First-principles data

| Crystal | Case | Method | Remark | Closest O(ads)–Ru(surf) contact [Å] | Intramolecular O–O bond length of the adsorbed species [Å] |
|---|---|---|---|---|---|
| O2 adsorbed on Ru(10-15) precovered with 1.2 dmpd per nm² | 1.69 nm² cell, dmpd: 2,4-dimethylpentadienyl | rev-vdW-DF2 | an adsorbed state may be short-lived; it may split as it lands | 1.93 | 1.45 |